Calculated properties

We ran HISS on a sheet of HfZrSSe3 and found that its theoretical widest gap near the Fermi level is 1.762 eV and its theoretical gap between filled and empty levels is 1.762 eV.

When a (001)-oriented LiCaSb surface in Pnma (film thickness 8.2 Å) is calculated with DFT-LDA, the ionization potential is 3.08 eV.

We ran DFT-LDA on a (100)-oriented RuRh2Pt surface in I4/mmm (film thickness 9.5 Å) and found that its density of states within about 0.2 eV of the Fermi level is 1.379 states/eV per atom.

Measurements on Ge2N2O (phase not stated) find a refractive index of 1.8 (film, GeO2 layer nitrided by long ammonia anneal). When Ge2N2O in Cmc2_1 is calculated with HSE06+BSE, the refractive index at 589 nm with excitons is 2.042.

We ran hybrid DFT (HSE06) on MgHg2SSe2 in Cmc21 and found that its theoretical widest gap near the Fermi level is 1.250 eV and its theoretical gap between filled and empty levels is 1.250 eV.

When a (010)-oriented Pt4NiGa surface in Cmmm (film thickness 11.1 Å) is calculated with DFT (r2SCAN), the density of states within about 0.2 eV of the Fermi level is 0.668 states/eV per atom, the spin polarisation near the Fermi level is -42.53 % and the largest spin moment on one atom is 0.994 μB.

When a neutral Cl vacancy (site 1 of 3) in TlMo2O2Cl7 in Pmmn (24-atom cell) is calculated with rev-vdW-DF2, the theoretical widest gap near the Fermi level is 1.047 eV and the theoretical gap between filled and empty levels is 0.000 eV.

We ran DFT (PBEsol) on CaY2Ru in P4/mmm (remark: without LO-TO splitting) and found that its highest zone-center phonon is 192 cm-1.

We ran DFT (PBEsol) on Fe substituting for Ru in SrRu2O6 in P-31m (1 in 6) and found that its net spin moment of the cell is 0.005 μB and its largest spin moment on one atom is 1.751 μB.

We ran DFT (r2SCAN) on Sc4Ir3Ag in R-3m and found that its volume is 17.3 Å³/atom.

When the (11-20) surface of PtPdNi2 in R3m (4.0 Å film) is calculated with DFT (PBEsol), the magnetic moment is 0.61 μB/atom.

When a (100) slab of TaV5C4 (~12 Å thick, indexed on the ordered crystal's axes, outermost V replaced by Nb) is calculated with hybrid DFT (HSE06), the theoretical band gap is 0.00 eV.

When CdZn5Te6 in P3m1 is calculated with DD-RSH-CAM, the theoretical widest gap near the Fermi level is 2.188 eV and the theoretical gap between filled and empty levels is 2.188 eV.

When an As_P center (site 4 of 5) in Ga4Al6P5Sb5 in Cm (dopant: As, 20%) is calculated with hybrid DFT (HSE06), the theoretical widest gap near the Fermi level is 0.627 eV and the theoretical gap between filled and empty levels is 0.627 eV.

We ran vdW-DF-cx on Si substituting for Ga (site 1 of 4) in Ga4AlP3As2 in R3m (1 in 16) (remark: doubtful: it includes the strain energy of another functional's geometry) and found that its substitution energy is 1.37 eV.

When Nb3TiC2Ge2 in P3m1 is calculated with SevenNet-l3i5 (machine-learned potential), the lowest optical phonon at the zone centre (negative if imaginary) is 73.61 cm⁻¹.

We ran PBEsol+DMFT on RuNi2Ga3 in P4/mmm and found that its theoretical band gap is 0.00 eV.

We ran DFT (r2SCAN) on Ca4N2BrI in R-3m and found that its formation energy is -1.56 eV/atom.

We ran r²SCAN+rVV10 on a V_Zr^0 center in Hf2Zr2C3 in P-1 (supercell size: 28 atoms, reference: pure elements) and found that its formation energy is 5.80 eV.

When a (11-20)-oriented Mg2Cd3S3Te2 surface in R3m (film thickness 4.3 Å) is calculated with sX-LDA, the theoretical smallest direct gap is 2.964 eV.

We ran HISS on a (001) slab of Au2Ag3Zn6 (roughly 10 angstroms thick, using the ordered phase's crystallographic axes) and found that its theoretical band gap is 0.00 eV.

When a neutral Pd vacancy in PtPd3Ga4 in R3 (32-atom cell, from the pure elements) is calculated with hybrid DFT (HSE06) (remark: doubtful: it includes the strain energy of another functional's geometry), the formation energy is 1.95 eV.

When the (001) surface of CrIr4 in I4/m (9.4 Å film) is calculated with DFT (r2SCAN), the mean distance to the nearest neighbour is 2.620 Å, the distance between the film's outermost nuclei is 7.732 Å and the shortest distance between two atoms is 2.573 Å.

We ran DFT (r2SCAN) on La2Zn5Sn in P2_1/m and found that its lattice constant a is 4.540 Å, its lattice constant b is 9.099 Å and its lattice constant c is 8.663 Å.

When Nb4Co4SiGe3 in P-43m is calculated with MACE-MPA-0 (machine-learned potential), the transverse speed of sound in a polycrystal is 3.259 km/s and the elastic Debye temperature is 434.5 K.

We ran DD-RSH-CAM on a Sn_Si center in Ba2SiSe4 in P2_1/m (1 of 4 replaced) and found that its theoretical widest gap near the Fermi level is 3.467 eV and its theoretical gap between filled and empty levels is 3.467 eV.

When BaPb3Ca4Te8 in I4/mmm is calculated with PET-OMat-S (machine-learned potential), the volume is 35.4 Å³/atom.

When a W_Nb^0 center (site 3 of 3) in TaNb3W2C3 in P3m1 (supercell size: 36 atoms, reference: pure elements) is calculated with BLYP (remark: doubtful: it includes the strain energy of another functional's geometry), the formation energy is 0.53 eV.

We ran r²SCAN-L on an As_P center (8-fold site) in MgY2Rh4P3 in C222 (1 of 9 replaced) (remark: doubtful: it includes the strain energy of another functional's geometry) and found that its substitution energy is 0.05 eV.

We ran hybrid DFT (HSE06) on Mo2Rh4CoNi in Ima2 and found that its magnetic moment is 0.31 μB/atom.

When a Cu_Zn center in CdZn2S2Te in Imm2 (dopant: Cu, 25%) is calculated with hybrid DFT (HSE06) (remark: doubtful), the theoretical widest gap near the Fermi level is 1.269 eV, the net spin moment of the cell is 0.000 μB and the largest spin moment on one atom is 0.000 μB.

We ran DFT (r2SCAN) on a P_Bi center in rhombohedral perovskite BiAlO3 (1 of 8 replaced) and found that its substitution energy is -0.11 eV.